At the LDA level, Ge-doped rutile TiO$_2$ (6 Ge replacing Ti in 8 formula units) (1 SQS cell, stress = 0) (remark: not checked against measurements) shows a total energy minus that of 0.25 rutile TiO$_2$ and 0.75 rutile GeO$_2$ combined of 73.9 meV per formula unit.